ScGaAl2O6 [R3] by PBE -> bulk modulus 198 GPa
SnSiC2 [P3m1] by PET-MAD-S 1.6 (machine-learned potential) -> bulk modulus 173 GPa